Calculated properties

| Compound | Symmetry | System | Functional | Remark | Result |
|---|---|---|---|---|---|
| vanadium | Im3̄m, cubic | Cᵢ, lowest-energy site, C coordinated by 6 V, relative to C in diamond | r2SCAN+rVV10 on rescaled r2SCAN geometries | the same calculation in r2SCAN missed its lab check on heats of solution; run without spin, though r2SCAN would give the crystal moments | dissolution energy neglecting zero-point vibrations -1.24 eV |
| an extra Ru atom in amorphous AlN | - | charge +1, Fermi level at mid-gap, mean over cells' lowest sites | r2SCAN+rVV10 on r2SCAN geometries | not checked against measurements; a learned potential made the glass | E_sol (ref. bulk Ru) 3.12 eV; solution energy relative to an isolated Ru atom -3.55 eV |
| Ru atom dissolved interstitially in amorphous Ga₂O₃ | - | charge state +3, EF at midgap, averaged over the lowest-energy site of each cell | r2SCAN+rVV10 on r2SCAN geometries | not checked against measurements; a learned potential made the glass | E_sol (ref. bulk Ru) -0.04 eV; solution energy relative to an isolated Ru atom -6.71 eV |
| dimolybdenum carbide | Pbcn, orthorhombic | Ni_C | PBEsol on r2SCAN geometries | not checked against measurements | E_sol(Ni), μ_Ni = E_bulk(Ni), μC = E(diamond) 3.94 eV |
| an extra Cu atom in amorphous GeO2 | - | charge 0, mean over cells' lowest sites | DD-PBE0 on r2SCAN geometries | not checked against measurements; a learned potential made the glass | solution energy relative to an isolated Cu atom -1.81 eV |
| amorphous SiOₓ (x = 1.5) containing one interstitial Ga atom | - | defect charge 0, energetically preferred site of each cell, arithmetic mean over cells | PBEsol on r2SCAN geometries | not checked against measurements; the glass is a bond-switching model; the glass settled further in some cells | E_sol (ref. bulk Ga) 1.97 eV; solution energy relative to an isolated Ga atom -1.10 eV |
| titanium aluminide | P4/mmm, tetragonal | nitrogen trapped by the aluminum vacancy, N with 1 Al and 4 Ti neighbors, incl. Al vacancy formation, μ_N from NH₃ with H₂ as product, μ_Al from pure Al | PBEsol on rescaled r2SCAN geometries | not checked against measurements; run without spin, though r2SCAN would give the crystal moments | dissolution energy neglecting zero-point vibrations 0.95 eV; energy of solution corrected for zero-point vibrations using r2SCAN frequencies 0.54 eV |
| porous organosilicate glass (SiCOH) with two methyl groups to three Si (modelled as Si27C18O45H54) | - | one HCl molecule, at one cell's lowest site, centred 2.9 Å from the nearest atom of the undisturbed glass, closest contact H to O 1.89 Å | r2SCAN+rVV10 | not checked against measurements; the glass is a bond-switching model | energy of solution from the gas phase (negative if energetically favourable) -0.39 eV; zero-point energy correction to the solution energy 0.05 eV |
| MoSi2 | I4/mmm | Al on Mo's site, rich limits set by the pure elements or spontaneous vacancies, ignoring other compounds | DFT-r2SCAN | not checked against measurements; may not be converged with the cell's size | Al impurity formation energy in the Mo-rich limit, referenced to bulk Al 3.81 eV; Al impurity formation energy in the Si-rich limit, referenced to bulk Al 2.40 eV |
| densified a-SiO₂ | - | one CO2 molecule, at the minimum-energy site of one simulation cell, centre 2.53 Å from the closest atom of the guest-free glass, closest contact C···O = 2.66 Å | rev-vdW-DF2 on r2SCAN+rVV10 geometries | not checked against measurements; the glass is a bond-switching model | energy of solution from the gas phase (negative if energetically favourable) -0.04 eV |
| an extra Nb atom in amorphous W2N | - | relaxed from the largest voids, mean over sites | RPBE on r2SCAN geometries | not checked against measurements; a learned potential made the glass; the glass settled further at some sites | E_sol (ref. bulk Nb) -0.36 eV |
| TiAlN₂ | I4₁/amd, tetragonal | Mn_Ti, chemically ordered alloy | RPBE on r2SCAN geometries | not checked against measurements | heat of solution of manganese (references: bulk Mn and bulk Ti) 2.75 eV |
| interstitial Cu in organosilicate glass (SiCOH) with a methyl-to-Si ratio of 1 | - | charge state -1, EF at midgap, averaged over the lowest-energy site of each cell | PBEsol on r2SCAN geometries | not checked against measurements; the glass is a bond-switching model | E_sol (ref. bulk Cu) 3.82 eV; solution energy relative to an isolated Cu atom -0.26 eV |
| amorphous SiCN:H with a hydrogen content of 21 at.% (simulation cell Si₄₆N₃₂C₂₆H₂₈) | - | one Ne atom, at the minimum-energy site of one simulation cell, centre 2.34 Å from the closest atom of the guest-free glass, closest contact Ne···H = 2.35 Å | PBE0-D3(BJ) on r2SCAN+rVV10 geometries | not checked against measurements; the glass is a bond-switching model; bonds of the glass change; counted from a lower form of the glass | energy of solution from the gas phase (negative if energetically favourable) -0.09 eV |
| dititanium nitride | P4₂/mnm, tetragonal | Fᵢ, most favorable position, F surrounded by 6 Ti and 2 N atoms, with respect to F in gaseous F₂ | DFT-r2SCAN | not checked against measurements | dissolution energy neglecting zero-point vibrations -2.86 eV; solution energy E_sol including zero-point energy -2.84 eV |
| Y atom dissolved interstitially in amorphous Si₃N₄ | - | charge state +3, EF at midgap, averaged over the lowest-energy site of each cell | PBEsol on r2SCAN geometries | not checked against measurements; a learned potential made the glass; the guest binds to a flaw of the glass in some cells; the glass settled further in some cells | E_sol (ref. bulk Y) -0.23 eV; solution energy relative to an isolated Y atom -4.84 eV |